| Crystal | Symmetry | Case | Theory | RPA energy of atop CO relative to its most stable non-atop site [eV] |
|---|---|---|---|---|
| Ni5Al3 | Cmmm | (221) surface | the study of adsorption in the RPA (on RPBE's orbitals and structures) | 0.15 |
| orthorhombic NbNi₂Ir | Cmcm | (001) surface, sites: 2 | the study of adsorption in the RPA (on RPBE's orbitals and structures) | -0.25 |
| orthorhombic Tm₂Ni₂In | Cmmm | (111) surface, sites: 2 | the study of adsorption in the RPA (on RPBE's orbitals and structures) | 0.04 |
| monoclinic Zr₂NiGe₂ | C2/m | (001) surface | the study of adsorption in the RPA (on RPBE's orbitals and structures) | -0.16 |